DFT results

Compound	Symmetry	Case	Method	Result
hexagonal indium monosulfide	No. 194	-	PBE+D3(BJ)	bulk modulus B 31 GPa
rock-salt hafnium carbide	No. 225	-1% biaxial strain in the (001) plane	GGA-PBEsol	average DOS within approximately ±0.2 eV of the Fermi level 0.143 states/eV per atom; E(ε) − E(0) 4.885 meV atom⁻¹; mean in-plane normal stress in the tension-positive convention -6.519 GPa
GeBi3SbSe7	P3m1	-	r2SCAN+rVV10	harmonic mean of the directional hole effective masses 0.173 m_0
rutile-type zirconia	No. 136	-2.25% biaxial strain in the (001) plane, other dimensions held	GGA-PBE	E(ε) − E(0) 17.99 meV atom⁻¹; mean in-plane normal stress in the tension-positive convention -10.32 GPa